First-principles data

PBEsol run on HgPbS (No. 156), in the HgSnS lattice finished: mean distance to the closest neighbouring atom = 2.821 Å, mean bond length between the Pb site and its 6 nearest neighbours = 2.956 Å
r2SCAN run on CoInO4 (P21/c), on the lattice of IrInO4 finished: mean distance to the closest neighbouring atom = 1.926 Å, mean bond length between the Co site and its 6 nearest neighbours = 1.905 Å
r2SCAN run on ZrAu2 (No. 139), in the NbAu2 lattice finished: mean distance to the closest neighbouring atom = 2.907 Å, mean bond length between the Zr site and its 12 nearest neighbours = 2.908 Å
r²SCAN+D3(BJ) run on TiPtSe3Te (No. 156), in the HfPtSe3Te lattice finished: mean distance to the closest neighbouring atom = 2.598 Å, mean bond length between the Ti site and its 6 nearest neighbours = 2.615 Å
r2SCAN run on Zn8AgAu (P2/m), on the lattice of Ni8AgAu finished: mean distance to the closest neighbouring atom = 2.523 Å, mean bond length between the Zn site and its 12 nearest neighbours = 2.569 Å
r²SCAN+D3(BJ) run on ZrSSe (P3m1), +3% biaxial strain in the (0001) plane, other dimensions held finished: mean distance to the closest neighbouring atom = 2.630 Å, shortest bond length from Zr to its first coordination sphere = 2.586 Å, longest Zr bond length in the first coordination shell = 2.719 Å
r2SCAN run on PtAl2 (Pnnm), on the lattice of PtSi2 finished: mean distance to the closest neighbouring atom = 2.407 Å, mean bond length between the Al site and its 6 nearest neighbours = 2.591 Å
PBEsol run on WCu2In (No. 123), in the WIr2In lattice finished: mean distance to the closest neighbouring atom = 2.743 Å, mean bond length between the Cu site and its 12 nearest neighbours = 2.808 Å
r2SCAN run on BaSrCu2Si2 (P-3m1), on the lattice of BaCaCu2Si2 finished: mean distance to the closest neighbouring atom = 2.679 Å, mean bond length between the Sr site and its 12 nearest neighbours = 3.237 Å
HSE06 run on Mg2Cd5STe6 (No. 160), (0001) plane strained biaxially by +2.4%, remaining dimensions unchanged finished: mean distance to the closest neighbouring atom = 2.788 Å, shortest bond length from S to its first coordination sphere = 2.452 Å, longest S bond length in the first coordination shell = 2.766 Å
r2SCAN run on SrO2 (No. 33), in the CaO2 lattice finished: mean distance to the closest neighbouring atom = 1.738 Å, mean bond length between the Sr site and its 8 nearest neighbours = 2.435 Å
r²SCAN+D3(BJ) run on Zr2S2SeTe (No. 156), (0001) plane strained biaxially by +1.5%, remaining dimensions unchanged finished: mean distance to the closest neighbouring atom = 2.672 Å, shortest bond length from Zr to its first coordination sphere = 2.598 Å, longest Zr bond length in the first coordination shell = 2.903 Å